crystal  symmetry  system  method  remark  result
Mg2CdSe2Te  #36  -  r²SCAN  -  m_h* (harmonic average over directions) 0.536 m₀
Sn2ZrPbO6  #99  at 2.5 gigapascals  LDA  -  m_h* (harmonic average over directions) 0.758 m₀
C2H10N2OSe3W  #14  cell parameters taken from C2H10N2OS3W  OFR2  doubtful  m_h* (harmonic average over directions) 2.618 m₀
CaGa2Se2Te2  Cccm  -  GGA-PBEsol  -  m_h* (harmonic average over directions) 0.500 m₀; Voigt–Reuss–Hill shear modulus 15.96 GPa; Hill-averaged Young's modulus 41.32 GPa; ν_H 0.295; longitudinal sound speed in the polycrystalline material 3.275 km s⁻¹
Pb3CdSe4  #38  -  LDA  -  m_h* (harmonic average over directions) 0.188 m₀
Ba2AlSiP  P21/m  -  rSCAN  -  m_h* (harmonic average over directions) 0.303 m₀
ScHf2NbO8  #119  -  GGA-PBEsol  -  m_h* (harmonic average over directions) 2.681 m₀
C10H24Cu2N4O8  #2  at 8 gigapascals  LDA+U  not the ground state; doubtful  m_h* (harmonic average over directions) 1.905 m₀
BaMgF4 (barium magnesium tetrafluoride)  #63  ε_[010] = +1%, uniaxial  LDA  doubtful  m_h* (harmonic average over directions) 7.518 m₀
SnW2O8  #164  -  rev-vdW-DF2  doubtful  m_h* (harmonic average over directions) 3.163 m₀
BaPbSc4O8  #6  -  r²SCAN  -  m_h* (harmonic average over directions) 2.158 m₀
tetragonal potassium metaniobate  -  biaxially strained by +2% in the (110) plane, cell otherwise fixed  HSE  doubtful  m_h* (harmonic average over directions) 1.462 m₀